Simulation summary

single Ir adatom on a free-standing pristine GaS monolayer, at the transition state for passing through / r²SCAN+rVV10 / vertical distance from the sheet midplane 1.40 Å / q_Bader(Ir) -0.31 e / Ir magnetic moment (Hirshfeld) 0.43 μ_B / net magnetic moment (spin) 1 μ_B / nearest-neighbour Ir–Ga distance 2.30 Å / nearest-neighbour Ir–S distance 2.31 Å
reaction RuOF4(g) + 1/2 chd(g) → Ru(s) + 1/3 C6H6(g) + CF2O(g) + 2 HF(g), chd: 1,3-cyclohexadiene / ωB97M(2) with measured sublimation enthalpies (remark: the same calculation in ωB97M-V missed its lab check) / enthalpy change of the reaction at 298 K -4.15 eV
the gas-phase dissociation SbCl2(NHMe) → SbCl(NHMe) + Cl / ωB97M-V//ωB97X-D3(BJ) (remark: not checked against measurements) / bond dissociation energy D_0 3.50 eV
bare Re(0001), etch step CH3Cl(g) → CH3 (on 3 Re) + Cl (on 3 Re) (CH3Cl breaking its C-Cl bond), 1.05 nm² cell / rev-vdW-DF2//r²SCAN+rVV10 (remark: not checked against measurements) / energy of reaction, separated reactants to product -2.66 eV
(0001)-oriented 4H-SiC whose topmost Si atoms each carry one chemisorbed H, HfCl4 adsorbed, 0.98 nm² cell / r²SCAN+rVV10 (remark: on the hexagonally stacked one of this polytype's two terraces) / minimum Hf(molecule)–H(surface) distance 3.38 Å / net QTAIM (Bader) charge of the adsorbed species -0.01 e
reaction TaI5(g) + 13/4 SiH2I2(g) → TaSi2(s) + 5/4 SiI4(g) + 13/2 HI(g), per TaI5 consumed / RPBE//rev-vdW-DF2 (remark: this method missed its lab check, putting depositions too far uphill) / electronic energy change of the reaction, ΔE 2.89 eV / reaction Gibbs energy at 200 °C with all gaseous species at partial pressures of 1 bar 0.73 eV / reaction Gibbs energy at 300 °C with all gaseous species at partial pressures of 1 bar 0.34 eV / reaction Gibbs energy at 400 °C with all gaseous species at partial pressures of 1 bar -0.05 eV
the reaction Al(C2H5)2* + IrF6* → Al(C2H5)2F* + IrF5* on Al/Ir-terminated IrAl(110) / harmonic transition-state theory on optB88-vdW//rev-vdW-DF2 (remark: the same calculation in rev-vdW-DF2 missed its lab check on barriers; the surface itself rearranges) / log10 of the forward rate constant in site⁻¹ s⁻¹ at 200 °C and unit coverages 12.4 / log10 of the forward rate constant in site⁻¹ s⁻¹ at 300 °C and unit coverages 12.7 / log10 of the forward rate constant in site⁻¹ s⁻¹ at 400 °C and unit coverages 13.0
oxygen vacancy near the a-HfO2/a-InGa3Zn2O8 interface, 2.5 Å into the amorphous InGa3Zn2O8 from interface 1, at a site bonded to 2 Ga + 1 In / HSE06 hybrid DFT (remark: one site in one model; includes a wider rearrangement of the stack; not converged with the cell's size; a lower structure may be missing; this method missed its lab check) / effective correlation energy U (negative for negative-U behavior), charge state +1 -0.91 eV
InGaZnO4 (space group P2/m), Mg on Zn's site next to Si on Ga's site, Ga and Zn ordered in rows, charge +1, C1 symmetry, local vibrational mode: the 3rd highest of 4, mostly of atoms other than the defect's Si / r2SCAN meta-GGA (remark: its lab check passed, but had no case like this) / isotopic shift Δν in the harmonic approximation (³⁰Si relative to ²⁸Si at the Si atom of the defect) -2.2 cm^-1
bare W(110) surface, reaction C6H6 → C6H5* + H* (by C-H scission), 1.13 nm² cell, gas at 10 Pa / transition-state theory on rev-vdW-DF2//r²SCAN+rVV10 (remark: this method missed its lab check on sticking probabilities) / Arrhenius parameter E_a for the rate constant from the adsorbed state at 250 °C 0.72 eV / base-10 logarithm of the unimolecular rate constant from the adsorbed state in s⁻¹ at 250 °C 6.6 / log10(k_rev/s⁻¹) at 250 °C 4.7 / log10 of the reactive sticking probability at 250 °C 0.0
amorphous Si3N4 with 4.3 NH2 and 4.3 NH per nm², etch step (*N)2(*NH)Si(NH2) + HCl(g) → (*N)2(*NH)SiCl + NH3(g) (HCl replacing NH2), at the Si that starts bonded to N at 1.71, N at 1.71, N at 1.81 and N at 1.85 Å, whose 1.71 Å bond breaks, 1.16 nm² cell / r²SCAN+rVV10 (remark: its edge-sharing tetrahedra may be unusually reactive; one patch of a glass that a learned potential made; one site of one small amorphous model; the surface is metastable, as it has a lower form) / calculated electronic gap of the thin product slab (surface states included, no gas-phase products present) 3.77 eV
w-AlN, H interstitial defect, net spin 0 μB at charge +1 and 1 μB at charge 0, in a metastable form at charge 0 / HISS (remark: one charge is never the lowest (negative U)) / configuration coordinate displacement ΔQ for the +1/0 transition 2.64 amu^½ Å / max. atomic displacement, +1/0 0.37 Å
amorphous Al2O3 film surface with an areal OH density of 7.2/nm², MoOCl4 adsorbed, 1.11 nm² cell / r²SCAN+rVV10 (remark: includes a surface proton's move; one patch of a glass that a learned potential made; the slab has a lower form) / minimum Mo(molecule)–O(surface) distance 2.04 Å / minimum Cl(molecule)–H(surface) distance 2.07 Å / minimum O(molecule)–H(surface) distance 2.22 Å / Δd_max(Mo–Cl)/d_0 upon adsorption 12 % / net QTAIM (Bader) charge of the adsorbed species -0.23 e
amorphous HfO2 film surface with an areal OH density of 6.7/nm², tetrakis(dimethylamido)titanium adsorbed, 1.19 nm² cell / ωB97M-V//r²SCAN+rVV10 (remark: not checked against measurements; includes a rearrangement of the surface; one patch of a glass that a learned potential made) / adsorption energy for molecular (undissociated) adsorption, negative if favorable -1.70 eV
Al/Co-terminated CoAl(110) with adsorbed BO / r²SCAN+rVV10//rev-vdW-DF2 (remark: the same calculation in rev-vdW-DF2 missed its lab check; the slab's lower magnetic state isn't used) / E_form (ref. BH3(g), H2O(g), H2(g)) -2.53 eV
thermal ALD of Rh on Rh(111) from Rh(EtCp)(chd), then O3, doses: 10 Pa for 2 s then 100 Pa for 10 s, with 5 s purges, chd: 1,3-cyclohexadiene / a mean-field microkinetic model on rev-vdW-DF2 (worse than guessing on published processes) (remark: this model missed its lab check; the model has no sink for the precursor's carbon, so any that stays limits growth; no growth of Rh, with solid RhO2 favoured; that may be false, as this functional puts deposition too far uphill) / net Rh GPC at 100 °C 0.00 atoms/nm²
Ga-O bond scission by aqueous OH⁻ in Ga(OH)2(H2O)-OSi(OH)3 (a model cluster for Ga silicate), 3 further explicit waters, etchant at 1 mol/L, hydrolysis / PBE0-D3(BJ)/SMD//B3LYP-D4 (remark: this method missed its lab check; the metal has fewer neighbors than in many solids, so may react far more easily than its film; the metal may hold too few waters; ωB97M-V's barriers on metals are below measured ones; forms with a further bridge, which can be much lower, were left out) / effective activation Gibbs energy at 25 °C (maximum rise above the lowest preceding minimum, reactants included) 61.1 kJ mol⁻¹ / log10 of the Eyring rate constant per bond (s⁻¹) at 25 °C and 1 M etchant 2.1
reaction TiF4* + SiH3* → TiF3* + SiH3F* on Si-terminated C49-TiSi2(021) (axes a < c < b) / RPBE//rev-vdW-DF2 (remark: only an estimate, as no saddle converged; further bonds break past the saddle) / E_TS − E_IS, with the reactants adsorbed separately as the initial state 0.84 eV
CaF2(111) surface, reaction CaCl* + F* + HCl(g) → CaCl2* + HF(g) at a top Ca atom (originally bonded to 7 F), 1.52 nm² cell / ωB97M-V//r²SCAN+rVV10 (remark: not checked against measurements) / ligand-uptake reaction energy -0.12 eV
amorphous In-Ga-Zn-O (In:Ga:Zn = 3:1:2), In atom (with a share of the trapped electrons; neighbours O at 2.03, 2.17 and 2.17 Å; nearest metal In at 2.67 Å; 4.28 Å from the defect) at interstitial H (charge -1; as a hydroxyl; nearest metals Zn at 2.5 Å, Ga at 2.6 Å, Zn at 2.6 Å, Zn at 2.6 Å and In at 2.7 Å) / HSE06 on r²SCAN geometries (remark: such values missed their lab check, which had only other elements; a learned potential made the glass; it may ionize in a larger cell; metals trap two of the electrons, and in HSE06 such forms are almost never as stable as charge +1; includes a lasting rearrangement of the glass) / ¹¹⁵In quadrupole coupling C_Q (eQV_zz/h) 443 MHz / quadrupolar asymmetry 0.64
interstitial Tl impurity in hydrogenated silicon carbonitride dielectric (amorphous SiCN:H, [H] = 39 at.%), mean over cells' lowest sites / HSE06 on r²SCAN geometries (remark: not checked against measurements; the glass is a bond-switching model) / (+/0) donor level above the valence band 2.89 eV
clean (100) surface of TiN, tricarbonyl(1,3-cyclohexadiene)ruthenium adsorbed on a full inhibitor layer of butanethiol (bound by BuSH → C4H9S* + ½ H2; 5.6 per nm²), less one molecule per cell,, 1.78 nm² cell, gas at 10 Pa / transition-state theory on rev-vdW-DF2//r²SCAN+rVV10 (remark: not checked against measurements; the reference layer relaxed to a lower form; with estimated vibrations) / log10(θ) at adsorption-desorption equilibrium for the intact molecule, 250 °C, reactions ignored -10.8
hafnon (HfSiO4), H interstitial defect adjacent to a H interstitial defect, charge 0 / r2SCAN meta-GGA / average Bader charge of 2 O atoms 2.1 Å from the defect center -1.49 e / average Bader charge of 2 O atoms 2.2 Å from the defect center -1.48 e / Bader charge of one Hf atom 2.2 Å from the defect center 2.73 e / average Bader charge of 2 O atoms 2.4 Å from the defect center -1.48 e / Bader charge of one Si atom 2.5 Å from the defect center 3.18 e / average Bader charge of 2 Hf atoms 2.8 Å from the defect center 2.73 e
bare RuAl (110) substrate, surface Ru atom (bonded to H, 6 Al and 4 Ru; 0.1 Å above the adsorbate-free surface's top heavy atom) beside reacted MeSH (split into CH3S (on Ru) and H (on Ru)), coverage 1.00 per nm² / r²SCAN on r²SCAN+rVV10 geometries (remark: other products may be lower) / Bader charge on Ru in the ground state -1.67 e / Bader charge of Ru with the core hole (hole charge included) -1.52 e
Ni(dmap)2 adsorbed on Al/Ni-terminated NiAl(110), dmap: 1-dimethylamino-2-propoxide / rev-vdW-DF2 / shortest O–Al bond length between adsorbate and surface 1.83 Å / internal C-C bond length of the adsorbate 1.52 Å / r_max(Ni–O), adsorbate-internal bonds 2.02 Å / d_C–O of the adsorbed species 1.43 Å / r_max(Ni–N), adsorbate-internal bonds 2.20 Å / r_max(C–N), adsorbate-internal bonds 1.49 Å
amorphous In-Ga-Zn oxide (In:Ga:Zn = 1:1:4), O atom (bonded to 4 Zn at 1.90 to 2.01 Å), defect-free, quenched sample 3 / r2SCAN meta-GGA (remark: such values missed their lab check; a learned potential made the glass) / ¹⁷O C_Q -1.38 MHz / quadrupolar asymmetry 0.67
neutral loss of SiCl3 on electron ionization of gaseous Si(SiCl3)Cl (products: SiCl⁺ + SiCl3 + 2 e⁻) / ωB97M-V//ωB97X-D3(BJ) (remark: not checked against measurements) / thermodynamic threshold energy at 0 K 9.73 eV
pre-reactive complex for MoOF4 + cyclo-(OSiH2OSiH2OSiH2OSiH2) → MoO(OSiH2OSiH2OSiH2OSiH2F)F3 (gas phase), singlet; second reactant: a molecular model of a siloxane ring of four Si; surface modeled: silica / ωB97M-V//ωB97X-D3(BJ) (remark: not checked against measurements) / relative enthalpy ΔH at 298 K (isolated reactants taken as zero) -57.3 kJ mol⁻¹
the gas-phase dissociation AlBr3(SMe2) → AlBr2(SMe2) + Br / PBE0-D3(BJ)//ωB97X-D3(BJ) (remark: not checked against measurements) / bond dissociation energy D_0 4.39 eV
amorphous In-Ga-Zn-O (In:Ga:Zn = 2:1:1), O atom (neighbours Ga at 1.94 Å (which has 5 O), Zn at 2.00 Å (5 O), In at 2.10 Å (5 O)), defect-free, quenched sample 1 / HSE06 ΔSCF on r²SCAN geometries (remark: not checked against measurements; a learned potential made the glass) / ΔE_B(O 1s) with respect to the pristine-film O average 0.21 eV
the aqueous cleavage of the Si-O bond of Si(OSiH3)(OH)2-OSiH3 (a cluster model of SiO2) by H3PO4, 3 further explicit waters, etchant at 1 mol/L, associative path / ωB97M-V/SMD//B3LYP-D4 (remark: this method missed its lab check) / G(reactant complex) − G(separated reactants) at 25 °C 21.8 kJ mol⁻¹ / ΔG(INT1, adduct) at 25 °C relative to separated reactants 54.0 kJ mol⁻¹ / ΔG(separated reactants → TS2) at 25 °C (H transfer) 69.4 kJ mol⁻¹ / ΔG(separated reactants → adduct Int2) at 25 °C 66.8 kJ mol⁻¹ / relative Gibbs energy of the post-reaction complex (25 °C, separated reactants as zero) 27.0 kJ mol⁻¹
(111)-oriented silicon in which every top surface atom carries one H atom, etch step (*Si)GeHF2 + HF(g) → *SiH + GeHF3(g) (HF breaking the last Ge-Si back bond), 1.15 nm² cell / HSE06-D3(BJ)//r²SCAN+rVV10 (remark: its k-points omit Γ, so the gap may be too wide) / calculated pre-reaction bandgap of the thin slab with surface states 1.85 eV / position of the slab's highest filled level prior to reaction, with the vacuum level set to zero -5.75 eV / slab LUMO energy vs. vacuum before the reaction step -3.90 eV / calculated transition-state bandgap of the thin slab with surface states 1.86 eV / calculated electronic gap of the thin product slab (surface states included, no gas-phase products present) 1.85 eV / slab HOMO energy vs. vacuum after reaction, with any gas-phase product removed -5.27 eV